DFT results

ωB97M-V/SMD//B3LYP-D4 with no outer waters predicts that the uncharged aqueous species [Au(HSO4)(H2O)] (linear, singlet, ligand bound by 1 sulfuryl O, protonated at sulfuryl O; ligand, in any protonation state: sulfate) has an intrinsic atomic orbital charge on Au of 0.59 e, an intrinsic atomic orbital charge on the hydrogen sulfate ligand of -0.78 e, an intrinsic atomic orbital charge on the water ligand of 0.19 e and an intrinsic atomic orbital charge on the most positive H of 0.456 e. ωB97M-V/SMD//B3LYP-D4 with no outer waters gives aqueous [Au(NH2OH)(OH)] (linear, singlet, ligand bound by 1 amine N, protonated at O on N; ligand, in any protonation state: hydroxylamine) an intrinsic atomic orbital charge on Au of 0.47 e, an intrinsic atomic orbital charge on the NH2OH ligand of 0.23 e, an intrinsic atomic orbital charge on the hydroxide ligand of -0.69 e and an intrinsic atomic orbital charge on the most positive H of 0.427 e. ωB97M-V/SMD//B3LYP-D4 with no outer waters gives aqueous [Au(C2H3O2)2]⁻ (linear, singlet, ligand bound by 2 carboxyl O; ligand, in any protonation state: acetate) an intrinsic atomic orbital charge on Au of 0.49 e and a mean intrinsic atomic orbital charge per acetate ligand of -0.74 e.